First-principles data

Ga2PdRu in Fm-3m
functional: PET-OMat-S (machine-learned potential)
v_L (polycrystal): 4.734 km/s
polycrystalline shear wave velocity: 2.165 km/s
elastic Debye temperature θ_D: 298.9 K

NbPd2(110) surface in I4/mmm, 7.1 Å film
functional: HSEsol
D(E) averaged from about 0.2 eV below to about 0.2 eV above E_F: 0.569 states/eV per atom

Al5CoCu3Ni(110) surface in P4mm, 4.1 Å film
functional: PBEsol+DMFT
maximum PM-phase persistent d-shell moment: 0.645 μB
largest instantaneous d-electron local moment: 1.446 μB
mass enhancement factor: 1.609

beta-sodium disulfide in P6_3/mmc
functional: PBEsol
C44: 13.72 GPa
Poisson's ratio (Hill): 0.262
v_L (polycrystal): 4.774 km/s
polycrystalline shear wave velocity: 2.710 km/s
elastic Debye temperature θ_D: 322.3 K

Se2Te in R-3m, nanosheet, 1 layer
functional: LDA
ionisation energy: 5.7 eV

Al5Co2CuRu2 in P4/mmm
functional: LDA
D(E) averaged from about 0.4 eV below to about 0.4 eV above E_F: 0.484 states/eV per atom

Cd3SeTe3Zn in Pmm2, Sb replacing Cd (Sb_Cd) (next to 1 Se and 3 Te), 1 in 12
functional: HSE06
remark: doubtful: it includes the strain energy of another functional's geometry
energy of substitution: 2.8 eV

HfO9Sr3V2 in P-3m1, Bi replacing vanadium (Bi_V), 1 in 4
functional: HSE06
M_tot per cell: 2 μB
largest atomic spin magnetic moment: 1.050 μB

Ag12Ga3Pt in Im-3m
functional: r2SCAN
volume per atom: 17 Å^3/atom

CsCl-type ruthenium monosilicide, W replacing Si (W_Si), 1 in 16
functional: WC
D(E) averaged from about 0.4 eV below to about 0.4 eV above E_F: 0.412 states/eV per atom

CdPb3SnTe5 in Cm
functional: r2SCAN
volume per atom: 33 Å^3/atom

AlAs2Ga4N3 in P1
functional: SCAN
theoretical electronic band gap: 1.1 eV

Pd2TiZr3 in P4mm
functional: r2SCAN
volume per atom: 19 Å^3/atom

MgNiSc, (001)-oriented film, about 8 Å thick (on the ordered crystal's own axes), with Cd for the outermost Mg
functional: LDA
WF: 3.9 eV

CoPt4Ni4 in I4/mmm
functional: HSE06
D(E) averaged from about 0.2 eV below to about 0.2 eV above E_F: 0.397 states/eV per atom
spin polarization ratio near the Fermi energy: -31.77 %
largest atomic spin magnetic moment: 2.347 μB

Pt4Sc5Sn in P4/mmm, Hf replacing Sc (Hf_Sc) (site 3 of 3), 1 in 20
functional: r2SCAN
energy of substitution: 0.8 eV

Mg4SnSb in P4/mmm, (101) surface, 3.9 Å film
functional: PBEsol
D(E) averaged from about 0.2 eV below to about 0.2 eV above E_F: 0.450 states/eV per atom

CuPd2Zr(100) surface in Pmmn, 9.1 Å film
functional: r2SCAN
surface formation energy: 1.7 J m-2

SbZr2 in I4/mmm
functional: optB86b-vdW
D(E) averaged from about 0.2 eV below to about 0.2 eV above E_F: 0.736 states/eV per atom

CaCu2Ge6Pd4Sr3 in Cm
functional: r²SCAN+D3(BJ)
remark: doubtful: it includes the strain energy of another functional's geometry
ΔE_mix vs. Amm2 Ca2Pd2CuGe3 and Amm2 Sr2Pd2CuGe3: 1.492 meV atom⁻¹

Zr2TiZn3 in P4/mmm
functional: LDA
D(E) averaged from about 0.2 eV below to about 0.2 eV above E_F: 0.350 states/eV per atom

Mg2In3GaO8 in R-3m, neutral Ga vacancy, 56-atom cell
functional: r2SCAN
theoretical largest energy gap near the Fermi level: 2.684 eV
theoretical ε(lowest unoccupied) − ε(highest occupied): 0.000 eV

Ga5InS4Se2 in Cm, nanosheet, 1 layer
functional: TASK
remark: doubtful
EA: 3.2 eV

Al2As2In3P3(100) surface in Imm2, 6.1 Å film
functional: sX-LDA
theoretical direct gap E_g,dir: 1.049 eV

CaPdNiP2 in I-4m2, (100) surface, 6.0 Å film
functional: HSE06
remark: doubtful
WF: 3.9 eV

Al4AsIn2P5 in P3m1
functional: BEEF-vdW
compression modulus: 71 GPa

Au2InSb(100) surface in Pmmn, 8.8 Å film
functional: r²SCAN+rVV10
remark: doubtful: it includes the strain energy of another functional's geometry
surface formation energy: 0.9 J m-2

CoPd5(100) surface in Cmmm, 7.6 Å film
functional: PET-OMat-S (machine-learned potential)
surface formation energy: 1.6 J m-2

yttrium tetraboride (YB4) in P4/mbm, vanadium replacing Y, 1 in 8
functional: r2SCAN
D(E) averaged from about 0.4 eV below to about 0.4 eV above E_F: 0.166 states/eV per atom
M_tot per cell: 0.008 μB
largest atomic spin magnetic moment: 0.021 μB

kesterite Cu2ZnSnSe4 in I-4, Li substituting for Cu (site 1 of 2), 1 in 8
functional: AM05
theoretical largest energy gap near the Fermi level: 0.296 eV
theoretical ε(lowest unoccupied) − ε(highest occupied): 0.029 eV
measured: undoped Cu2ZnSnSe4 (I-4): band gap 1.0 eV (direct)

HS2Ta in R3m, nanosheet, 2 layers
functional: rev-vdW-DF2
ionisation energy: 6.4 eV

AlCoGa3RuSc3 in P-6
functional: MACE-MPA-0 (machine-learned potential)
volume per atom: 17 Å^3/atom